First-principles data

Y4Si3 (space group I-43d), isolated Ru impurity
functional: r2SCAN
heat of solution of Ru on Si's site: 0.75 eV
heat of solution of Ru on Si's site at saturation: 1.76 eV
change of volume by one atom of Ru on Si's site: -3.2 Å³